Computed values

Crystal & System & Theory & Remark & Largest energy rise from any state to any later state along the reaction coordinate, including product desorption [eV] \\
\hline
a-SiO₂ (4.1 OH/nm²) & reaction O-H* + O-Al(NMe2)2* → (O)2Al(NMe2)* + HNMe2 (later ligand exchange; following O-H* + Al(NMe2)3 → O-Al(NMe2)2* + HNMe2; the grafted Al is bonded to one O and one OH of the surface), simulation cell of area 1.45 nm² & rev-vdW-DF2//r²SCAN+rVV10 & r2SCAN+rVV10 missed its lab check on barriers; may be largely strain; one patch of a glass that a learned potential made; the path ends above the lowest product, and the step's own rise may be far lower & 1.69 \\